Calculations on the band of the antisymmetric deformation of CH3 bonded to N (mixed with the antisymmetric deformation of CH3 bonded to C; 6 modes per cell) at the reacting site after the step N-H* + Hf(NEtMe)4 → N-Hf(NEtMe)3* + HNEtMe on Si(100)-(2×1), with one NH2 and one H on each dimer, and every NH2 on the same side of the row (1.2 nm² cell) with r2SCAN+rVV10 (remark: not checked against measurements; the product may have lower forms) yield an IR intensity per cell from the dynamic dipole normal to the surface of 5.6 km/mol.
With GGA-PBEsol, we obtain for the band of the bend of OH bonded to Hf and In (the lower in wavenumber of 2 such; one mode per cell) at the reacting site after the step O-HfCl3* + H2O → O-HfCl2(OH)* + HCl (earlier: HfCl4 binds at O-H and loses Cl as HCl) on amorphous InGaZnO4 with 6.9 OH per nm² (1.2 nm² cell) (remark: not checked against measurements; one small patch, and a learned potential made the glass; other bonds also changed, which the equation doesn't show; the product may have lower forms; less sure, as it couples to atoms that were held) an IR intensity per cell from the dynamic dipole normal to the surface of 2.4 km/mol.
Calculations on the band of the Si-O stretch of OH bonded to Si (mixed with the bend of OH bonded to Si; motion of the slab's own bonds; the highest in wavenumber of 3 such; one mode per cell) at the reacting site after the step (O)2Hf(NEtMe)2* + H2O → (O)2Hf(NEtMe)(OH)* + HNEtMe (earlier: Hf(NEtMe)4 binds at O-H and loses NEtMe as HNEtMe, then the grafted group loses NEtMe as HNEtMe to another O-H) on OH-terminated amorphous SiO2 (4.1 OH nm⁻²) (1.5 nm² per periodic cell) with GGA-PBEsol (remark: not checked against measurements; one small patch, and a learned potential made the glass; the product may have lower forms; rough, from few k-points) yield a per-cell infrared absorption intensity summed over x and y in the surface plane of 1.4 km/mol.
Calculations on the band of the symmetric C-H stretch of CH2 bonded to C and Zn (mixed with the C-H stretch of CH3 bonded to C; one mode per cell) at the reacting site after the step ZnEt2 → ZnEt* + Et* on Ru(0001), with a quarter layer of O in hcp hollows (2×2) (1.0 nm² per periodic cell) with rev-vdW-DF2 (remark: not checked against measurements; the product may have lower forms) yield an IR intensity per cell from the dynamic dipole normal to the surface of 4.3 km/mol.